Simulation summary

[AM05] Ba₂BrClCuO₂ (I4mm), on the lattice of Sr2CuO2ClBr: density of states within about 0.2 eV of the Fermi level = 0.119 states/eV per atom
[GW (G0W0@HSE06)] Na3Ba3As2Bi (P-62m), at 1.5 GPa: calculated band gap = 1.7 eV
[r2SCAN50] InGa7Te2Se6 (P3m1), at 6 GPa: calculated band gap = 2.5 eV
[GGA-PBEsol] CdPb4S4Se (R3m), +1.5% uniaxial strain along [11-20]: hole mass (harmonic mean over directions) = 0.192 m_e, energy relative to the unstrained cell = 0.978 meV/atom, uniaxial stress, positive in tension = 0.869 GPa